At the r2SCAN+rVV10 level, the reaction O-H* + ZrBr4 → O-ZrBr3* + HBr (first ligand exchange) on hydroxylated monoclinic HfO2(-111), with 2.3 terminal OH and 2.3 bridging OH per nm² (simulation cell of area 1.31 nm²) (remark: this method missed its lab check on barriers; a barrierless path may exist; a higher saddle may lie on the way; a lower path may exist; other bonds change too) shows an intrinsic activation energy (adsorbed state to transition state) of 1.40 eV, a barrier height measured from the separated reactants of -1.60 eV and a reverse activation energy relative to the adsorbed products of 0.29 eV.

At the RPBE level, Ta (tantalum metal) (No. 229) (sheared along [-1-11] on (123), cell otherwise free to relax) (remark: the same calculation in r2SCAN missed its lab check; in r2SCAN an instability sets in before the peak) shows an ideal shear strength (first maximum of the true stress) of 6.10 GPa.